am-InGaZnO4, random atom, defect-free by HSE06 ΔSCF on r2SCAN geometries (remark: not checked against measurements; a learned potential made the glass) => In 3d BE shift vs. the defect-free film's In mean (average of 16 sites) -0.02 eV, In 3d chemical shift with respect to the average In 3d binding energy in the defect-free film, lowest of 16 sites -0.38 eV, In 3d core-level binding energy shift relative to the In average in the defect-free film (maximum over 16 sites) 0.61 eV, 1σ of the In 3d CLS (N = 16 sites) 0.31 eV, In 3d XPS binding-energy shift from the element's average in the defect-free film (mean over the 10 sites 5-fold coordinated by O) -0.06 eV, In 3d XPS binding-energy shift from the element's average in the defect-free film (mean over the 6 sites 6-fold coordinated by O) 0.03 eV